SrAg2Te2 in I4/mmm, (100) surface, 6.3 Å film
functional: DFT (LDA)
calculated E$_{g}$: 0.00 eV

CsAsF$_{4}$ (100) in C2, film thickness 11.4 Å
functional: HSEsol+SOC
calculated E$_{g}$: 6.18 eV

CaMg$_{2}$PBi (11$\bar{2}$0) in P3m1, film thickness 6.7 Å
functional: HISS
calculated E$_{g}$: 1.40 eV

CuInS2 in Pna21
functional: DFT-HSE06
calculated E$_{g}$: 1.34 eV
experiment: CuInS2 (chalcopyrite, I-42d): band gap 1.55 eV (direct)